Simulation summary

Crystal	Space group	Case	Method	Remark	Result
Sc2Ag2Al	Cmmm	-	r2SCAN	-	cell volume per atom 19.3 Å³/atom
CaTi2O4	Cmcm	-	r2SCAN	-	heat of formation -3.24 eV per atom
YPtSn	P31m	Ta substituting for Y, 1 in 9	r2SCAN	-	D(E) averaged from about 0.4 eV below to about 0.4 eV above E$_{F}$ 0.311 states/eV per atom
Mg$_{2}$InAl$_{3}$O$_{8}$	C2/m	neutral oxygen vacancy defect (next to 1 Al), 28-atom cell, chemical potentials of the pure elements	PBEsol	-	defect formation enthalpy ΔH$_{f}$ 5.20 eV
monoclinic disilver carbonate	-	gold dopant on a silver site, 1 in every 12 substituted	TPSS	doubtful: it includes the strain energy of another functional's geometry	substitution energy 0.59 eV
K2MoO2S2	C2/c	neutral Mo interstitial, 28-atom cell, from the pure elements	HSE06	doubtful	defect formation enthalpy ΔH$_{f}$ 2.69 eV
SrCa$_{5}$V$_{4}$O$_{14}$	Amm2	-	PET-OMAD-S (machine-learned potential)	-	cell volume per atom 11.3 Å³/atom
NbAu$_{2}$Zn$_{3}$	P4/mmm	-	WC	doubtful: it includes the strain energy of another functional's geometry	heat of formation -0.18 eV per atom
Cs$_{2}$TlMnCl$_{6}$(110) slab	Fm-3m	thickness t = 14.9 Å	r2SCAN	-	D(E) averaged from about 0.2 eV below to about 0.2 eV above E$_{F}$ 0.162 states/eV per atom; spin polarization near E$_{F}$ 100 %; maximum spin magnetic moment on a single atom 4.229 μB
Zr$_{2}$TaSe$_{6}$	-	neutral tantalum-on-zirconium antisite defect in a sheet, 36-atom simulation cell	mTASK	-	D(E) averaged from about 0.4 eV below to about 0.4 eV above E$_{F}$ 0.353 states/eV per atom
Hf$_{2}$TiRu$_{6}$Fe$_{3}$C$_{3}$	C2/m	-	PBEsol	-	heat of formation -0.34 eV per atom
TiPt(110) slab	P4/mmm	thickness t = 9.8 Å	r2SCAN+SOC	doubtful: it includes the strain energy of another functional's geometry	γ$_{surf}$ 2.29 J m⁻²